Compound & Symmetry & Functional & Remark & ΔE (vs. Imm2 phase) [meV atom⁻¹] \\
\hline
rock-salt SnS & Fm-3m & r²SCAN & - & 26.53 \\
NbMo & Cmmm & PBEsol+SOC & doubtful: it includes the strain energy of another functional's geometry & 15.60 \\
YAgAl & Pnma & BLYP & doubtful: it includes the strain energy of another functional's geometry & 24.81 \\
TiPtO$_4$ & P2/m & HSE06+D3(BJ) & doubtful: it includes the strain energy of another functional's geometry & -7.36 \\
Cu$_3$VSe$_4$ & Pmn2$_1$ & MACE-MPA-0 (machine-learned potential) & - & 16.56 \\